Crystal, Symmetry, Case, Theory, Remark, Result
a free-standing (110) film of 16 cation layers cut from monoclinic (P21/c) HfO2, -, bare, one-shot HSE06 on r2SCAN+rVV10 orbitals and geometries, this method missed its lab check; the k-mesh can miss a band edge, ionisation energy I from bulk Ev (mean of top and bottom faces) 6.95 eV
sublimation 1/3 Al3(NMe2)3H6(s) → AlC2H8N(g), -, "molecular solid, space group: P21/c, formula units per primitive cell: 4", rev-vdW-DF2, this method missed its lab check on differences between like compounds; this functional's sublimation energies depend on the pseudopotentials, "static energy of sublimation ΔE_sub, phonons and molecular vibrations excluded 153.8 kJ/mol; ΔH_subl at T = 298 K 147.0 kJ/mol"
"(2×2)-O/Ru(0001) (0.25 ML, hcp hollow)", -, "surface Ru atom (bonded to O and 9 Ru, and to I of the adsorbate; 1.1 Å below the adsorbate-free surface's top heavy atom; one of 3 alike) beside reacted HI (split into I (on Ru) and H (on Ru)), surface coverage 0.99 nm⁻²", RPBE ΔSCF on r2SCAN+rVV10 geometries, "its lab check passed, but had no case like this; other products may be lower", "EB(Ru 3d5/2) (EF = 0, calibrated to one experimental line) 280.14 eV; binding energy offset of the ruthenium 3d5/2 photoemission peak from the substrate's own peak 0.15 eV"
solid Al(acac)3, -, "molecular crystal, space group P21/c, 4 formula units per primitive cell", rev-vdW-DF2, "this method missed its lab check on differences between like compounds; melting and decomposition are ignored; this method overstates metal-organics' vapor pressures, on average over tenfold; a very soft mode may overstate the entropy and pressure; this functional's sublimation energies depend on the pseudopotentials", vapour pressure at 25 °C expressed as log₁₀(p/Pa) -3.4; vapour pressure at 75 °C expressed as log₁₀(p/Pa) 0.0; vapour pressure at 125 °C expressed as log₁₀(p/Pa) 2.5; vapour pressure at 175 °C expressed as log₁₀(p/Pa) 4.5; sublimation point at 1 Torr 390 K
"WS2 (4 ML, layer sequence AbA BcB CbC AcA)", -, "site order: bottom to top, uppercase = anion", r2SCAN+rVV10, not checked against measurements, layer 1 character of the conduction-band minimum (bottom layer = 1) 16 %; layer 2 character of the conduction-band minimum (bottom layer = 1) 34 %; layer 3 character of the conduction-band minimum (bottom layer = 1) 34 %; layer 4 character of the conduction-band minimum (bottom layer = 1) 16 %
rutile TiO2, -, "(111) film at +3% biaxial strain, space group Cc, the ideal rutile cell's axes a ≤ b, single domain at 0 K and fixed strain", r2SCAN+rVV10 with PBEsol's Born charges and ε∞, "this method missed its lab check; functionals disagree on how polar it is; the cell is polar, so this may be a frozen ferroelectric's response; undoped rutile TiO2 comes out much too soft", smallest eigenvalue of the static dielectric tensor 129; middle eigenvalue of the static dielectric tensor 149; static dielectric constant εs (largest principal component) 360
gas-phase reaction SbH2(iBu) → SbH2 + iBu, -, -, CCSD(T)//PBE0-D3(BJ), -, BDE_298 230.4 kJ/mol
the gas-phase reaction SnF2(OH)2 → SnF(OH)2 + F, -, -, a collision-limit estimate on CCSD(T)//PBE0-D3(BJ), not checked against measurements, upper-limit estimate of log10(k∞ / s⁻¹) at T = 200 °C -34.2; upper-limit estimate of log10(k∞ / s⁻¹) at T = 300 °C -25.3; upper-limit estimate of log10(k∞ / s⁻¹) at T = 400 °C -19.0
the gas-phase dissociative ionization e⁻ + SnF3Cl → SnF2Cl + F⁺ + 2 e⁻, -, -, B2GP-PLYP-D3(BJ)//ωB97X-D3(BJ), not checked against measurements, thermochemical onset at 0 K 21.90 eV
"initially bare MgO(100), after adsorbing 5.7 HBr per nm²", -, "reaction HBr(g) → HBr(surface, split or whole), 1.41 nm² cell", (RPA+rSE)@PBEsol//r2SCAN+rVV10, "not checked against measurements; a rebuilt layer, which a real surface needn't reach", ΔEr averaged over coverage from 0 to this value -1.19 eV
clean RuAl(110) slab, -, "Ti atom (bonded to 4 I, and to 2 Ru and 2 Al of the surface) of intact adsorbed TiI4, surface coverage 1.00 nm⁻²", r2SCAN ΔSCF on r2SCAN+rVV10 geometries, "its lab check passed, but had no case like this; partly dissociated, with a bond stretched by over 18%; its calibration, in a metal, may not carry over; at best metastable, as a reacted form is lower; less sure for a transition metal in a compound", "EB(Ti 2p3/2) (EF = 0, calibrated to one experimental line) 454.38 eV"
amorphous InGaZnO4, -, "O atom (neighbours Ga at 1.95 Å (which has 4 O), Zn at 2.11 Å (4 O), Zn at 2.17 Å (5 O), In at 2.20 Å (5 O); 2.24 Å from the defect) at an O vacancy (charge +2; the missing O was bonded to 1 In, 1 Ga and 2 Zn; nearest metals Zn at 1.9 Å, Ga at 2.4 Å, Zn at 2.5 Å, In at 2.6 Å and Ga at 3.4 Å), 1 eV broadening, energy scale calibrated to ZnO's measured peak", LAK with a full core hole on r2SCAN geometries, such values missed their lab check; a learned potential made the glass; includes a lasting rearrangement of the glass, onset energy of the oxygen K-edge NEXAFS spectrum at the 0.25 Mb level 532.20 eV; O K-edge XAS centroid (528–548 eV) 538.05 eV; position of the 1st of 2 absorption peaks at the O K edge 533.8 eV; energy of the 2nd of 2 maxima in the oxygen K-edge X-ray absorption spectrum 540.5 eV
a-Al2O3 slab with 7.2 surface OH per nm², -, "reaction [C6H5N]H* + Mo(NtBu)2(NMe2)2 → [C6H5N]Mo(NtBu)2(NMe2)* + HNMe2 (Mo(NtBu)2(NMe2)2 = bis(tert-butylimido)bis(dimethylamido)molybdenum) at a full inhibitor layer of aniline (bound by aniline + OH* → C6H6N* + H2O; 4.5 per nm²), less one molecule per cell,, in-plane cell area 1.11 nm²", HSE06-D3(BJ)//r2SCAN+rVV10, not checked against measurements; one patch of a glass that a learned potential made; the slab has a lower form, "transition-state energy relative to the separated reactants 1.86 eV; energy of the adsorbed products relative to the separated reactants 1.55 eV; reaction energy including product desorption, relative to the separated reactants 1.21 eV"
amorphous oxide with a metal composition of In:Ga:Zn = 5:1:6, -, "O atom (bonded to 2 In and 2 Zn; 2.85 Å from the defect) at interstitial H (charge -1; as H on metal; nearest metals In at 2.1 Å, In at 2.2 Å, In at 2.2 Å, In at 2.9 Å and Zn at 2.9 Å)", DFT-r2SCAN, "not checked against measurements; a learned potential made the glass; usually not the lowest form at this charge; without the cell's charged background, about 0.2 eV higher per unit of positive charge; with the core hole its sign may differ", initial-state O 1s core-level shift (CLS) from the mean O binding energy in the defect-free film -0.03 eV; initial-state ΔBE(O 1s) vs. the same atom without the defect -0.07 eV
splitting of adsorbed SiClN(CH3)2 into adsorbed SiN(CH3)2 and one chlorine adatom on the silicon-terminated (10-11) plane of hexagonal MoSi2, -, -, harmonic transition-state theory on r2SCAN+rVV10//rev-vdW-DF2, the same calculation in rev-vdW-DF2 missed its lab check on barriers, "log10(kf/s⁻¹) at 200 °C 6.8; log10(kf/s⁻¹) at 300 °C 8.0; log10(kf/s⁻¹) at 400 °C 8.8; log10(k_rev/s⁻¹) at 300 °C, per site at unit coverages 3.6"
gas-phase reaction ZnMe(NHEt) → ZnMe(NH2) + C2H4, -, -, ωB97M-V//PBE0-D3(BJ), not checked against measurements, "ΔH^‡(298 K), single step 264.6 kJ/mol; Gibbs free energy of activation at 298 K and 1 bar (one step) 265 kJ/mol; Gibbs free energy of activation at 500 K and 1 bar (one step) 265 kJ/mol; Gibbs free energy of activation at 700 K and 1 bar (one step) 265 kJ/mol"
the gas-phase dissociative electron attachment e⁻ + Te(vinyl)2 → Te(vinyl) + C2H3⁻, -, -, ωB97M-V//ωB97X-D3(BJ), not checked against measurements, thermochemical onset at 0 K 1.87 eV
"the second transition state in the aqueous oxidation of the Si-Si bond of Si(OH)F-Si on an edge of a ten-atom cage cut from silicon and capped with H, as on a (100) face (a cluster model of silicon) by HO2⁻", -, "3 further explicit waters, etchant at 1 mol/L, multistep oxidation; at this point: Si-O forms, Si-Si breaks, O-O breaks and H transfer", B3LYP-D4/C-PCM, -, Si–Si distance to the leaving group 2.491 Å; modulus of the imaginary frequency ωi 371 cm-1
β-Si3N4, -, "complex of a Ge substitutional on Si and the N vacancy (Ge_Si–V_N), charge 0, spin 1/2, on the N site with 3 Si at a mean 1.73 Å, about Cs symmetry, nucleus: N with 3 Si at 1.73 to 1.75 Å, 3.69 Å from the atom with the most spin, mean of 2 alike", r2SCAN on HSE06 geometries, in a test radical the isotropic part was over 25% off the all-electron value, a_iso(¹⁴N) 8.87 MHz; b(¹⁴N) in A∥ = a + 2b 0.87 MHz
amorphous SiO2 with 4.1 OH per nm², -, "Si atom (in Cl2Si; bonded to 2 Cl, and to 2 O of the surface) of the adsorbed product of the step O-H* + O-SiCl3* → (O)2SiCl2* + HCl (earlier: SiCl4 binds at O-H and loses Cl as HCl), coverage 0.69 per nm²", r2SCAN ΔSCF on r2SCAN+rVV10 geometries, "its lab check passed, but had no case like this; one small patch, and a learned potential made the glass; the surface is metastable, as it has a lower form; the product may have lower forms", BE(Si 2p3/2) relative to E_vac of the surface prior to adsorption (single-line experimental calibration) 109.53 eV; binding energy offset of the silicon 2p3/2 photoemission peak from the substrate's own peak 0.67 eV; initial-state contribution to the substrate-referenced silicon 2p3/2 binding-energy shift 0.78 eV; ΔBE_final(Si 2p3/2) vs. substrate peak -0.11 eV
amorphous oxide with a metal composition of In:Ga:Zn = 1:4:1, -, "Ga atom (neighbours O at 1.83, 1.86, 1.88 and 1.90 Å; nearest metal Zn at 2.84 Å; 4.01 Å from the defect) at an O vacancy (charge +1; the missing O was bonded to 3 Ga; nearest metals Ga at 1.6 Å, Ga at 1.8 Å, Ga at 2.4 Å, Ga at 3.6 Å and Ga at 3.7 Å)", DFT-r2SCAN, a learned potential made the glass; this form is never the stable one in HSE06, l = 0 component of the spin population in the atom's PAW augmentation sphere 0.003 electrons; l = 1 projected spin population in the atom's PAW augmentation sphere 0.005 electrons; nd↑ − nd↓ in the atom's PAW sphere 0.002 electrons
CoSi, P213, O trapped at a vacancy of Co, RPBE on rescaled r2SCAN geometries, not checked against measurements, log₁₀(N_vac/N_host) for a trapped O fraction of 0.5 at T = 100 °C -22.7; log₁₀(N_vac/N_host) for a trapped O fraction of 0.5 at T = 400 °C -12.8; log₁₀(N_vac/N_host) for a trapped O fraction of 0.5 at T = 800 °C -8.3
slab of Si(110) whose top-layer atoms are each capped with one H, -, "etch step (*Si)(*SiH)SiF2 + HF(g) + NH3(g) → (*Si)SiF3 + *SiH2 + NH3(g) (HF breaking the Si-Si chain bond, with NH3 as the proton's relay; once the site has reacted with 1 HF), A_cell = 1.25 nm²", r2SCAN+rVV10, -, "change in outward dipole moment per cell after the reaction step and removal of any gaseous product, relative to the surface before the step -0.04 e Å"
"H-covered Cu(111) at a coverage of 9.1 H atoms/nm², starting from the clean surface", -, "reaction 1/2 H2(g) → H(surface), 0.66 nm² slab cell", r2SCAN+rVV10, this method missed its lab check, ΔEr averaged over coverage from 0 to this value -0.36 eV; average ΔE of reaction over the coverage range from 6.1 per nm² to the present coverage -0.34 eV